{"formula": "LaAsS", "sg": "Pnma, orthorhombic", "xc": "r²SCAN+rVV10", "D_calc [g/cc]": 5.73, "energy above the lowest-energy combination of other phases [meV per atom]": -101, "crystal binding energy relative to isolated atoms [eV/atom]": 5.38, "DOS(E_F) [per eV per atom]": 0.00}
{"formula": "K₃SbSe₃S", "sg": "R3c, rhombohedral", "xc": "r2SCAN meta-GGA", "D_calc [g/cc]": 3.29, "energy above the lowest-energy combination of other phases [meV per atom]": 0, "crystal binding energy relative to isolated atoms [eV/atom]": 3.00}
{"formula": "Rb₃(N₃)Br₂", "sg": "C2/m, monoclinic", "xc": "r2SCAN meta-GGA", "D_calc [g/cc]": 2.99, "energy above the lowest-energy combination of other phases [meV per atom]": 18, "crystal binding energy relative to isolated atoms [eV/atom]": 3.48}
{"formula": "KBa₄Mg₂Al₃Bi", "sg": "P-6m2, hexagonal", "xc": "r2SCAN meta-GGA", "D_calc [g/cc]": 3.95, "crystal binding energy relative to isolated atoms [eV/atom]": 2.66, "DOS(E_F) [per eV per atom]": 0.262}
{"formula": "Ba₈Pt₃As", "sg": "P-3m1, trigonal", "xc": "DFT (PBEsol)", "D_calc [g/cc]": 5.41, "DOS(E_F) [per eV per atom]": 0.73}
{"formula": "Y3Sc3RuTe2", "sg": "P-62m", "xc": "r2SCAN meta-GGA", "D_calc [g/cc]": 5.68, "energy above the lowest-energy combination of other phases [meV per atom]": -11, "crystal binding energy relative to isolated atoms [eV/atom]": 4.80, "DOS(E_F) [per eV per atom]": 0.90}
{"formula": "KSrAs", "sg": "Pnma", "xc": "r²SCAN+rVV10", "D_calc [g/cc]": 3.34, "crystal binding energy relative to isolated atoms [eV/atom]": 2.99}
{"formula": "Cu4Cd3WS8", "sg": "I-4m2", "xc": "r2SCAN meta-GGA", "D_calc [g/cc]": 4.80, "energy above the lowest-energy combination of other phases [meV per atom]": 71, "crystal binding energy relative to isolated atoms [eV/atom]": 3.67}
{"formula": "CaY₂Ge", "sg": "R-3m, rhombohedral", "case": "spin-unpolarized", "xc": "r2SCAN meta-GGA", "D_calc [g/cc]": 3.43, "crystal binding energy relative to isolated atoms [eV/atom]": 3.91, "DOS(E_F) [per eV per atom]": 1.012}
{"formula": "NaCaPt₂P₂", "sg": "P-3m1, trigonal", "xc": "r2SCAN meta-GGA", "D_calc [g/cc]": 7.13, "crystal binding energy relative to isolated atoms [eV/atom]": 4.48, "DOS(E_F) [per eV per atom]": 0.53}
{"formula": "Sc3ZrMo4C8", "sg": "P-3m1", "xc": "DFT (PBEsol)", "D_calc [g/cc]": 6.71, "DOS(E_F) [per eV per atom]": 0.52}
{"formula": "Sr₃Hg₈Tl₃Te₂", "sg": "R-3m, rhombohedral", "xc": "r²SCAN+rVV10", "D_calc [g/cc]": 9.64, "energy above the lowest-energy combination of other phases [meV per atom]": 45, "crystal binding energy relative to isolated atoms [eV/atom]": 2.10, "DOS(E_F) [per eV per atom]": 0.35}
{"formula": "HgCdPb₃", "sg": "I4mm, tetragonal", "xc": "r2SCAN meta-GGA", "D_calc [g/cc]": 11.09, "energy above the lowest-energy combination of other phases [meV per atom]": 24, "crystal binding energy relative to isolated atoms [eV/atom]": 1.97, "DOS(E_F) [per eV per atom]": 0.41}
{"formula": "RbAuCd₄As₂", "sg": "R-3m, rhombohedral", "xc": "r2SCAN meta-GGA", "D_calc [g/cc]": 6.73, "energy above the lowest-energy combination of other phases [meV per atom]": -3, "crystal binding energy relative to isolated atoms [eV/atom]": 2.12, "DOS(E_F) [per eV per atom]": 0.10}
{"formula": "Na₂MoO₃S", "sg": "P2₁/m, monoclinic", "xc": "r²SCAN+rVV10", "D_calc [g/cc]": 3.10, "energy above the lowest-energy combination of other phases [meV per atom]": 54, "crystal binding energy relative to isolated atoms [eV/atom]": 4.74}
{"formula": "WS2", "sg": "Pnnm", "measured": "WS2 (C7, P63/mmc): density = 7.5 g/cm³; WS2 (P63/mmc): cohesive energy = 5.78 eV per atom", "xc": "r²SCAN+rVV10", "D_calc [g/cc]": 8.10, "energy above the lowest-energy combination of other phases [meV per atom]": 390, "crystal binding energy relative to isolated atoms [eV/atom]": 5.38, "DOS(E_F) [per eV per atom]": 0.44}
{"formula": "Tl₂Ge₄O₉", "sg": "P6₃/m, hexagonal", "xc": "r2SCAN meta-GGA", "D_calc [g/cc]": 6.64, "energy above the lowest-energy combination of other phases [meV per atom]": 18, "crystal binding energy relative to isolated atoms [eV/atom]": 4.63}
{"formula": "ordered Ba₀.₅Ca₀.₅Mg₂Bi₂", "sg": "P2/m, monoclinic", "xc": "r²SCAN+rVV10", "D_calc [g/cc]": 5.79, "energy above the lowest-energy combination of other phases [meV per atom]": 12, "crystal binding energy relative to isolated atoms [eV/atom]": 2.92}
{"formula": "La₃Mg₂Be₂Si₄", "sg": "Pmmm, orthorhombic", "xc": "r2SCAN meta-GGA", "D_calc [g/cc]": 4.29, "energy above the lowest-energy combination of other phases [meV per atom]": 11, "crystal binding energy relative to isolated atoms [eV/atom]": 4.35, "DOS(E_F) [per eV per atom]": 0.45}
{"formula": "KNa₂H₃", "sg": "C2/m, monoclinic", "xc": "r²SCAN+rVV10", "D_calc [g/cc]": 1.48, "energy above the lowest-energy combination of other phases [meV per atom]": 34, "crystal binding energy relative to isolated atoms [eV/atom]": 1.97}
{"formula": "LuCu", "sg": "Pm-3m, cubic", "xc": "r2SCAN meta-GGA", "D_calc [g/cc]": 10.42, "energy above the lowest-energy combination of other phases [meV per atom]": -49, "crystal binding energy relative to isolated atoms [eV/atom]": 4.39, "DOS(E_F) [per eV per atom]": 0.47}
{"formula": "Be₂P₂S₆", "sg": "C2/m, monoclinic", "xc": "r²SCAN+rVV10", "D_calc [g/cc]": 2.54, "energy above the lowest-energy combination of other phases [meV per atom]": 141, "crystal binding energy relative to isolated atoms [eV/atom]": 3.82}
{"formula": "Tl2SnCl6", "sg": "Fm-3m", "xc": "r²SCAN+rVV10", "D_calc [g/cc]": 5.11, "energy above the lowest-energy combination of other phases [meV per atom]": -81, "crystal binding energy relative to isolated atoms [eV/atom]": 3.09}
{"formula": "Ti₂ZnC", "sg": "R-3m, rhombohedral", "xc": "DFT (PBEsol)", "D_calc [g/cc]": 5.43, "DOS(E_F) [per eV per atom]": 0.51}